DFT results

[ωB97X-D3(BJ)] product complex for the gas-phase protonolysis reaction TiH2Cl2 + H2 → TiH3Cl + HCl, singlet state: H–Cl separation for the bond created by the reaction = 1.29 Å, Mayer bond order (MBO) of the H–Cl bond created during the reaction = 0.95
[ωB97X-D3(BJ)] product complex for the gas-phase protonolysis reaction NbH3Cl2 + H2 → NbH4Cl + HCl, singlet state: H–Cl separation for the bond created by the reaction = 1.29 Å, Mayer bond order (MBO) of the H–Cl bond created during the reaction = 0.94
[ωB97X-D3(BJ)] pre-reaction complex of the gas-phase protolysis RuCl4 + CH3CH(CH3)OH → Ru(CH3CH(CH3)O)Cl3 + HCl, singlet state: H–Cl separation for the bond created by the reaction = 2.62 Å, Mayer bond order (MBO) of the H–Cl bond created during the reaction = 0.00
[ωB97X-D3(BJ)] gas-phase proton-transfer reaction Sc(OH)2Cl + H2O → Sc(OH)3 + HCl: new H–Cl bond length in the second product = 1.28 Å, MBO of the newly formed H–Cl bond in product 2 = 0.99